DFT results

Crystal & Space group & Case & Method & Remark & Result \\
\hline
wurtzite AlN & P63mc & O on N's site next to S on N's site, charge +1, spin 1/2, about C1 symmetry, nucleus: Al with 2 N at 1.86 to 1.87 Å, 1 O at 1.97 Å and 1 S at 2.28 Å, with the most spin & PBEsol on HSE06 geometries & this charge is never the stable one; the sign means little, as η is near 1 & ²⁷Al quadrupolar coupling constant -9.07 MHz \\
α-Al2O3 & R-3c & Zn on Al's site next to Zn on Al's site, charge 0, spin 1, about Ci symmetry, nucleus: Al with 6 O at 1.84 to 2.00 Å, 1.85 Å from the atom with the most spin, mean of 2 alike & PBEsol on HSE06 geometries & HSE06, which gave the structure, may spread the hole too far & ²⁷Al quadrupolar coupling constant 2.83 MHz; spin density integrated over the atom's Voronoi cell -0.002 electrons \\